{"formula": "yttrium trihydride (YH₃)", "sg": "Fm-3m, No. 225", "xc": "r2SCAN meta-GGA", "avg. Bader vol. (Y) [Å^3]": 13.3, "avg. Bader vol. (H) [Å^3]": 7.0}
{"formula": "Tl₂CdSe₄", "sg": "I-4, No. 82", "xc": "r2SCAN+rVV10", "avg. Bader vol. (Tl) [Å^3]": 26.1, "avg. Bader vol. (Cd) [Å^3]": 22.1, "avg. Bader vol. (Se) [Å^3]": 32.7}
{"formula": "RbBeInF6", "sg": "P21/m", "xc": "r2SCAN meta-GGA", "avg. Bader vol. (Rb) [Å^3]": 22.8, "avg. Bader vol. (Be) [Å^3]": 1.3, "avg. Bader vol. (In) [Å^3]": 10.5, "avg. Bader vol. (F) [Å^3]": 13.4}
{"formula": "AgMgF₄", "sg": "P2₁/c, No. 14", "xc": "r2SCAN meta-GGA", "avg. Bader vol. (Ag) [Å^3]": 15.1, "avg. Bader vol. (Mg) [Å^3]": 4.5, "avg. Bader vol. (F) [Å^3]": 13.8}
{"formula": "La₃AuC", "sg": "P2₁/m, No. 11", "xc": "r2SCAN meta-GGA", "avg. Bader vol. (La) [Å^3]": 27.3, "avg. Bader vol. (Au) [Å^3]": 37.1, "avg. Bader vol. (C) [Å^3]": 18.7}
{"formula": "Cr5Rh", "sg": "P4/mmm", "xc": "r2SCAN meta-GGA", "avg. Bader vol. (Cr) [Å^3]": 12.3, "avg. Bader vol. (Rh) [Å^3]": 17.8}
{"formula": "Ba₃AlS₄Cl", "sg": "Pnma, No. 62", "xc": "r2SCAN+rVV10", "avg. Bader vol. (Ba) [Å^3]": 26.5, "avg. Bader vol. (Al) [Å^3]": 4.7, "avg. Bader vol. (S) [Å^3]": 32.6, "avg. Bader vol. (Cl) [Å^3]": 31.5}
{"formula": "trisodium oxybromide (Na₃OBr)", "sg": "Pm-3m, No. 221", "xc": "r2SCAN meta-GGA", "avg. Bader vol. (Na) [Å^3]": 9.4, "avg. Bader vol. (O) [Å^3]": 21.8, "avg. Bader vol. (Br) [Å^3]": 43.1}
{"formula": "Pd₆SnBi₂", "sg": "I4mm, No. 107", "xc": "r2SCAN meta-GGA", "avg. Bader vol. (Pd) [Å^3]": 17.5, "avg. Bader vol. (Sn) [Å^3]": 15.7, "avg. Bader vol. (Bi) [Å^3]": 26.7}
{"formula": "Y6Rh2S", "sg": "P21/c", "xc": "r2SCAN meta-GGA", "avg. Bader vol. (Y) [Å^3]": 21.5, "avg. Bader vol. (Rh) [Å^3]": 39.6, "avg. Bader vol. (S) [Å^3]": 25.8}
{"formula": "Sr3Zn2In2Ge4", "sg": "P-3m1", "xc": "r2SCAN meta-GGA", "avg. Bader vol. (Sr) [Å^3]": 20.1, "avg. Bader vol. (Zn) [Å^3]": 21.2, "avg. Bader vol. (In) [Å^3]": 24.5, "avg. Bader vol. (Ge) [Å^3]": 32.0}
{"formula": "ScRhCuGa", "sg": "F-43m", "xc": "r2SCAN meta-GGA", "avg. Bader vol. (Sc) [Å^3]": 9.8, "avg. Bader vol. (Rh) [Å^3]": 20.3, "avg. Bader vol. (Cu) [Å^3]": 14.5, "avg. Bader vol. (Ga) [Å^3]": 14.6}